Calculated properties

We ran LC-ωPBE-D3(BJ)/SMD//B3LYP-D4 on the breaking of the silicon-silicon bond in SiH2(OH)-Si(SiH3)3 (a molecular model of silicon) by HF under aqueous conditions (3 extra explicit H2O, [etchant] = 1 M, associative pathway) (remark: this method missed its lab check; in ωB97M-V/SMD it lies below a neighboring minimum, so is no barrier from that side) and found that its Gibbs free energy of TS3 (H transfer) relative to the separated reactants at 25 °C is 55.9 kJ mol⁻¹.